{"formula": "the reaction cyclo[CH2CH2CH2CH2CH2CH2CH2CH2]* → cyclo[CH2CH2CH2CH2CH2CH2CH2CH]* + H* on Ir(211)", "xc": "RPBE//rev-vdW-DF2", "saddle-point energy with respect to the gaseous reactant [eV]": 0.70}
{"formula": "Al(CH3)2BrCl adsorbed on Al/Sc-terminated Al3Sc(111)", "xc": "rev-vdW-DF2", "net atoms-in-molecules (AIM) charge of the adsorbate [e]": -0.79, "adsorption-induced work function change at a coverage of one adsorbate per 1.16 nm² [eV]": 0.08, "highest adsorbate normal-mode frequency (harmonic approximation) [cm^-1]": 3014}
{"formula": "Er-doped tetragonal (P42/nmc) ZrO2 with Er on 6.25% of cation sites and compensating vacancies on 1.56% of O sites", "case": "in-plane lattice fixed to the polar phase's (111) plane at -2% biaxial strain, most stable orientation of this phase, one Zr30Er2O63 special quasirandom structure", "xc": "LDA", "remark": "not checked against measurements", "average high-frequency dielectric constant ε_∞": 5.53}
{"formula": "a-GaZnO (Ga:Zn = 2:1)", "case": "O atom (bonded to 3 Ga and 1 Zn; 3.21 Å from the defect) at an O vacancy (charge 0; the missing O was bonded to 2 Ga and 2 Zn; nearest metals Ga at 1.4 Å, Ga at 1.6 Å, Zn at 2.1 Å, Zn at 2.6 Å and Ga at 3.4 Å)", "xc": "HSE06 on r2SCAN geometries", "remark": "such values missed their lab check; a learned potential made the glass", "electric quadrupole coupling constant C_Q of the O-17 nucleus [MHz]": -3.51}
{"formula": "amorphous In-Ga-Zn oxide (In:Ga:Zn = 1:3:2)", "case": "O atom (neighbours Ga at 1.88 Å (which has 5 O), Ga at 2.01 Å (5 O), Ga at 2.03 Å (5 O), Zn at 2.18 Å (5 O)), defect-free, quenched sample 7", "xc": "r2SCAN ΔSCF", "remark": "not checked against measurements; a learned potential made the glass", "core-electron binding energy shift ΔCEBE of O 1s from the O mean in the defect-free film [eV]": -0.12}
{"formula": "gas-phase reaction VOCl3⁻ → VOCl2⁻ + Cl", "xc": "ωB97M-V//ωB97X-D3(BJ)", "remark": "not checked against measurements; unsure, as CCSD(T) disagrees", "D(0 K) [eV]": 3.83}
{"formula": "gas-phase reaction TeEt2 → TeHEt + C2H4", "xc": "PBE0-D3(BJ)", "imaginary frequency of the transition state (absolute value) [cm^-1]": 672, "length of the C-H bond being cleaved at the first-order saddle point [Å]": 1.311, "length of the Te-C bond being cleaved at the first-order saddle point [Å]": 2.936, "length of the incipient Te-H bond at the first-order saddle point [Å]": 1.962}
{"formula": "InGaZnO4 (R3m) with Ge on 11.1% of the Zn sites (1.4×10²¹ cm⁻³)", "case": "crystal with Ga and Zn in separate layers, periodic array of neutral dopants, at the undoped r2SCAN lattice, no spin-orbit coupling", "xc": "TASK on r2SCAN geometries", "remark": "the same calculation in HSE06 missed its lab check", "computed band-gap change ΔE_g for jellium electron doping of the pure host to the same carrier concentration [eV]": -0.064, "blue shift of the absorption edge of the undoped host at the same electron concentration in jellium [eV]": 1.755, "electron effective mass from the plasma frequency (undoped host in jellium, same n) [m0]": 0.624, "Drude plasma frequency of the pristine host with the same electron concentration and a uniform compensating background [eV]": 2.45}
{"formula": "Nb-substituted SnO2 (P42/mnm, Sn-site dopant fraction x = 4.17%, N_Nb = 1.1×10²¹ cm⁻³)", "case": "without spin-orbit coupling, periodic arrangement of neutral dopant atoms, undoped bulk r2SCAN cell dimensions", "xc": "TASK on r2SCAN geometries", "remark": "not checked against measurements; dopant states pin the Fermi level, so the carrier count is an estimate", "mean energy of the lowest majority-spin Nb d level in the conduction band (above the valence band edge) [eV]": 3.04, "bottom of the lowest majority-spin Nb d level in the conduction band (above the valence band edge) [eV]": 3.02, "top of the lowest majority-spin Nb d level in the conduction band (above the valence band edge) [eV]": 3.05, "occupation of the lowest conduction-band Nb d level in the majority spin channel [%]": 91, "share on Nb of the lowest majority-spin Nb d level in the conduction band [%]": 76}
{"formula": "the gas-phase reaction As(NMe2) → As + NMe2", "xc": "PBE0-D3(BJ)", "remark": "not checked against measurements; a ground state's spin is unsure", "BDE_298 [kJ/mol]": 209.9, "reaction entropy at 298 K and 1 bar [J/(mol K)]": 142}
{"formula": "hydroxylated (101) surface of α-cristobalite SiO2, 4.9 OH nm⁻², all single silanols", "case": "reaction O-AlCl2* + H → O-AlCl* + HCl (ligand's removal by a hydrogen atom; following O-H* + AlCl3 → O-AlCl2* + HCl; the grafted Al is bonded to one O and one OH of the surface), 1.63 nm² supercell", "xc": "ωB97M-V//r2SCAN+rVV10", "remark": "not checked against measurements", "binding energy before reaction (negative if bound) [eV]": 0.04, "overall reaction energy, from separated reactants to separated products [eV]": 1.07, "reaction energy to the adsorbed product state, referenced to the separated reactants, before desorption [eV]": 0.71, "product desorption energy [eV]": 0.37}
{"formula": "zinc blende indium monophosphide", "case": "P-site Ge (Ge_P), lowest-energy structure taken separately for each charge", "xc": "DD-r2SCAN", "lowest principal value of the force dipole tensor at defect charge q = 0 (positive when it dilates the crystal) [eV]": -0.4, "middle principal value of the elastic dipole tensor P_ij at q = 0 (positive = expands the crystal) [eV]": 5.0, "elastic dipole tensor, max. principal value (q = 0, > 0 for expansion) [eV]": 5.0}
{"formula": "gaseous Mo(CO)3(OH2)", "case": "name: aquatricarbonylmolybdenum", "xc": "ωB97M-V//ωB97X-D3(BJ)", "remark": "not checked against measurements", "first adiabatic ionization energy [eV]": 7.01}
{"formula": "(Al, Sb) co-doped rutile TiO2 with 2 Al and 2 Sb on Ti sites in 8 formula units", "case": "lowest arrangement found, stress-free, space group Cmmm, the ideal rutile cell's axes a ≤ b, single domain at 0 K and fixed strain", "xc": "r2SCAN+rVV10 with PBEsol's Born charges and ε∞", "remark": "this method missed its lab check; undoped rutile TiO2 comes out much too soft", "lowest principal value of the static dielectric constant κ": 17.5, "middle eigenvalue of the static dielectric tensor": 28.1, "largest principal static dielectric constant": 69.1}
{"formula": "bare Mo(110) surface", "case": "inhibitor layer of butanal (bound by butanal → C4H7O* + ½ H2), in-plane cell area 1.54 nm², areal density of 0.7 molecules/nm²", "xc": "r2SCAN+rVV10", "vdW surface coverage fraction": 0.18, "D_max of the openings in the layer [Å]": 9.4, "average layer height above the surface, taken at the molecules' uppermost atoms [Å]": 4.8}
{"formula": "WCl6 on an otherwise clean Co(0001) surface", "case": "coverage 1.19 × 10¹⁴ cm⁻², molecular state", "xc": "r2SCAN+rVV10", "remark": "partly dissociated, with a bond stretched by over 18%; at best metastable, as a reacted form is lower in r2SCAN+rVV10", "net QTAIM charge of the adsorbate [e]": -1.26, "ΔWF on adsorption [eV]": 0.31, "absolute value of the Hirshfeld magnetic moment on the adsorbate [μ_B]": 1.70}